{"formula": "titanium vanadium oxide (TiVO4)", "sg": "I-4m2", "xc": "GGA-PBEsol", "average DOS within approximately ±0.4 eV of the Fermi level [states/eV per atom]": 0.445, "spin polarisation near the Fermi level [%]": 84.53, "maximum local spin moment [μB]": 0.908}
{"formula": "sodium iodide", "sg": "I4/mmm", "case": "mercury replacing sodium, under -1.2% of biaxial strain in the (001) plane, 1 in 16", "xc": "GGA-PBE", "net μ_spin per cell [μB]": 0.926, "maximum local spin moment [μB]": 0.272}
{"formula": "SrCdGeTe4", "case": "(100)-oriented film, about 13 Å thick (on the ordered crystal's own axes)", "xc": "LDA", "conduction band minimum below the vacuum level [eV]": 5.00}
{"formula": "Ba3GeO5", "sg": "I4/mcm", "case": "neutral oxygen monovacancy (next to 1 Ge), 36-atom cell, from the pure elements", "xc": "r²SCAN", "remark": "doubtful: it includes the strain energy of another functional's geometry", "energy of formation [eV]": 4.11}
{"formula": "TaSnS4", "sg": "P2/m", "case": "sheet, 2 layers", "xc": "LDA", "vacuum work function [eV]": 5.74}
{"formula": "1T-PtSSe", "case": "atomically thin sheet, 2 layers", "xc": "PBE+D3(BJ)", "remark": "doubtful", "valence band maximum below the vacuum level [eV]": 5.70}
{"formula": "Hf3TiSi2C6", "sg": "P31m", "xc": "AM05", "remark": "doubtful: it includes the strain energy of another functional's geometry", "E_f [eV per atom]": -0.15}
{"formula": "wurtzite zinc(II) selenide", "sg": "P6_3mc", "case": "(11-20) slab, 6.0 Å film", "xc": "PBE0@PBE", "calculated minimum direct band gap [eV]": 4.062, "measured": "bulk ZnSe (wurtzite, P63mc): band gap = 2.8 eV (0 K, direct)"}
{"formula": "indium aluminum phosphide (InAl2P3)", "sg": "Imm2", "case": "(010) slab, 11.9 Å film", "xc": "HSE06", "conduction band minimum below the vacuum level [eV]": 4.24}
{"formula": "CaAs2O6", "sg": "P-31m", "case": "Ge substituting for As, 1 in 6", "xc": "revTPSS", "net μ_spin per cell [μB]": 1, "maximum local spin moment [μB]": 0.089}
{"formula": "hafnium molybdenum nitride (HfMoN2)", "sg": "P-6m2", "case": "tungsten replacing molybdenum, 1 in 9", "xc": "MACE-MPA-0 (machine-learned potential)", "remark": "doubtful: it relaxed to a cell whose proportions differ from the given one's by over 8%", "substitutional energy [eV]": -1.04}
{"formula": "Zr3SnSi4S2O14", "sg": "Pm", "xc": "MACE-MPA-0 (machine-learned potential)", "bulk modulus K [GPa]": 110}
{"formula": "manganese(II) sulfide", "sg": "I-4m2", "case": "neutral interstitial nitrogen atom, 32-atom cell, Mn-rich", "xc": "SevenNet-0 (machine-learned potential)", "remark": "doubtful", "energy of formation [eV]": 0.68}
{"formula": "MnP-type platinum silicide", "case": "(010) slab, 3.6 Å film", "xc": "PW91", "average DOS within approximately ±0.2 eV of the Fermi level [states/eV per atom]": 0.605}
{"formula": "MoTi intermetallic", "sg": "Pm-3m", "case": "(110) slab, 4.4 Å film", "xc": "EAM (force field)", "surface energy [J/m²]": 1.64}
{"formula": "rutile stannic oxide", "case": "(001) slab, 9.6 Å film", "xc": "HSE06@PBE", "valence band maximum below the vacuum level [eV]": 7.98, "measured": "SnO2 (P42/mnm): ionisation energy = 7.9 eV"}